Computed values

Task: estimate the RPBE result for Co3RuSi8 in Pm-3m.
Answer: calculated energy gap 0.00 eV

Q: What does GGA-PBE give for a F atom occupying an O lattice site in ZnCr2O4 in I4_1/amd (1 out of 16) (remark: doubtful: the moment doesn't fit the electron count, so bands are partly filled on this k-mesh)?
A: The total magnetization of the cell is 0.893 Bohr magnetons and the highest spin moment of any atom is 2.576 Bohr magnetons.

Q: What does GGA-PBE give for the (100) face of TiMo5 in P2/m (5.5 Å thick film)?
A: The electronic DOS in a window of about ±0.2 eV centered on the Fermi energy is 1.246 states/eV per atom.

Task: estimate the PET-OMat-S (machine-learned potential) result for a Pd atom occupying an Ir lattice site in double perovskite Ba2CaIrO6 (1 out of 4) (remark: not the ground state).
Answer: substitutional energy 2.41 eV

Task: estimate the GGA-PBEsol result for the (010) face of Ag2GeS3 in Cmc2_1 (10.6 Å thick film) (remark: doubtful: it includes the strain energy of another functional's geometry).
Answer: specific surface energy 0.29 J/m2

Q: What does MEAM (force field) give for FeCoNi2 in Pmm2 (remark: without LO-TO splitting)?
A: The maximum zone-center phonon frequency (no LO-TO splitting) is 316 1/cm.

Task: estimate the GGA-PBEsol result for the (100) face of Ga3N2As in Imm2 (3.4 Å thick film).
Answer: calculated energy gap 2.30 eV

Q: What does GGA-PBEsol give for a Ti atom occupying a vanadium lattice site in Na3VO4 in I-42m (1 out of 4)?
A: The a is 5.011 Å, the lattice constant c is 9.552 Å, the mean distance between the dopant and its 4 nearest neighbours is 1.814 Å and the ΔV_atom/V_atom is 1.315 %.

Task: estimate the GGA-PBE result for ordered Sr0.25Ca0.75Mg2 in P3m1.
Answer: volume per atom 29.0 A^3/atom

Task: estimate the r²SCAN result for a neutral Ga vacancy in calcite-type GaBO3 in R-3c (40-atom cell).
Answer: calculated widest DOS gap near the Fermi level EF 4.799 eV and calculated occupied-unoccupied gap 0.000 eV

Task: estimate the r²SCAN result for a P atom occupying a Ge lattice site (3-fold site) in ordered Sn0.25Si1.25Ge0.5C in P3m1 (25% P-doped).
Answer: electronic DOS in a window of about ±0.4 eV centered on the Fermi energy 0.221 states/eV per atom

Task: estimate the GGA-PBE result for a (100)-oriented film of MnAlGe (~10 Å thick).
Answer: electron work function 4.57 eV

Q: What does PBE+U give for the (100) face of ordered Mg0.6Zn0.4O in C2/m (4.3 Å thick film) (remark: doubtful: it includes the strain energy of another functional's geometry)?
A: The specific surface energy is 2.50 J/m2.

Task: estimate the HSE result for a La atom occupying a Ca lattice site in Ca2BiNbO6 in Amm2 (1 out of 8) (remark: doubtful).
Answer: calculated widest DOS gap near the Fermi level EF 1.667 eV

Q: What does GGA-PBEsol give for the (100) face of MgHg2Zn3O6 in C2 (10.1 Å thick film)?
A: The VBM depth below vacuum is 5.89 eV.

Q: What does r²SCAN give for hexagonal Pd2As?
A: The a is 6.683 Å and the lattice constant c is 3.645 Å.
In experiments on it, a = 6.65, c = 3.583 Å (β, Fe2P type (C22), X-ray powder diffraction).